DFT results

| crystal | space group | case | method | result |
|---|---|---|---|---|
| Br5O3Rb12 | P-62m, hexagonal | - | r2SCAN+rVV10 | G 6 GPa; Young's modulus (Y) 17 GPa |
| orthorhombic calcium titanium oxide | Pnma, orthorhombic | - | a calculation of effective masses (r2SCAN on HSE06's structure, without spin-orbit coupling) | average effective mass of holes 3.37 mₑ; lowest hole effective mass in any crystal direction 2.81 mₑ; largest principal effective mass of holes 3.87 mₑ; hole density-of-states effective mass 8.94 mₑ; energy separation to the next band at the valence band maximum 0.07 eV; minimum energy spacing between the highest and second-highest valence bands near the band edge 0.00 eV |
| BaGd2MgO5 | P4/mbm, tetragonal | - | DFT (r2SCAN) | E_form -3.25 eV/atom |
| AlGa3P4 | P-43m, cubic | neutral Ga vacancy (V_Ga) | DFT (r2SCAN) | total magnetic moment difference (cell with one vacancy minus perfect cell) 2.71 μB |
| Ti7VN8 | Fm-3m | - | DFT (r2SCAN) | bulk elastic modulus 290 GPa |
| As2BaGa2 | P2/m, monoclinic | - | DFT (r2SCAN) | lowest energy change on exchanging the positions of two dissimilar atoms 1.66 eV |
| hexaindium heptasulfide | P2_1/m, monoclinic | - | r2SCAN+rVV10 | mass per unit volume 5.09 g/cm^3; energy above the convex hull of competing phases 13 meV/atom; cohesive energy per atom 3.60 eV/atom |
| strontium lithium nitridoaluminate | P-1, triclinic | - | DFT (r2SCAN) | bulk elastic modulus 139 GPa |
| HO5PSb | P-1, triclinic | (01-1) face | DFT (r2SCAN) | E_ads(H) on an anion -0.23 eV |
| C5Nb5Zr | C2/m, monoclinic | - | DFT (PBEsol) | magnetic moment 0.00 Bohr magnetons per atom |
| In3Rh2 | P-3m1, trigonal | - | DFT (r2SCAN) | mass per unit volume 9.53 g/cm^3; energy above the convex hull of competing phases 18 meV/atom; cohesive energy per atom 4.06 eV/atom; electronic density of states at the Fermi level N(E_F) 0.64 per eV per atom |
| Co2GaLi | Fm-3m, cubic | spin-unpolarized | DFT (r2SCAN) | E_form 0.12 eV/atom |
| Sb8Se3S9 | P-1 | - | hybrid DFT (HSE06) | theoretical smallest valence-to-conduction band separation at the same k-point 1.81 eV |
| Ga2O6Sr3 | I4/mmm, tetragonal | (001) face | DFT (r2SCAN) | ionisation energy 4.27 eV |
| Au4Ga4Sr3 | Immm, orthorhombic | (103) face | DFT (r2SCAN) | surface energy 0.78 J/m² |
| tetragonal zirconium oxysulfide | P4/nmm, tetragonal | - | r2SCAN+rVV10 | magnetic moment 0.00 Bohr magnetons per atom |